First-principles data

Task: estimate the HISS + one-dimensional multiphonon theory with HSE06 coupling result for N on S's site in zinc-blende ZnS (F-43m) (net spin 1 μB at charge 0 and 0 μB at charge -1) (remark: one vibration describes it poorly; from an extrapolated curve; near or past the s-wave limit, so it only shows fast capture; such values missed their lab check badly, and real capture can be far faster).
Answer: direct MPE hole capture cross section at 300 K (initial charge -1) 1.3e-12 cm²

Q: What does rev-vdW-DF2 give for the surface reaction AlH3_ads → AlH2_ads + H_ads on RuAl(110), Al/Ru termination?
A: The d_TS(Al-H), breaking bond is 2.45 angstrom, the magnitude of the TS imaginary frequency with the slab atoms held fixed is 376 cm⁻¹, the net adsorbate charge at the transition state from Bader analysis is 0.60 e and the ZPE correction to E_a,fwd is -0.04 eV.